Simulation summary

Crystal	Space group	System	Theory	Result
GeSiO$_{4}$	Cmmm	+0.8% axial strain in the [100] direction	PBEsol	a-axis length 6.111 Å; b-axis length 6.134 Å; unit cell dimension c 2.777 Å; density 5.255 g cm⁻³; average nearest-neighbor distance ⟨d$_{NN}$⟩ 1.813 Å; shortest Si nearest-neighbour distance 1.796 Å
NiMn	P4/mmm	-	r2SCAN	net magnetic moment μ 0.00 μ_B/atom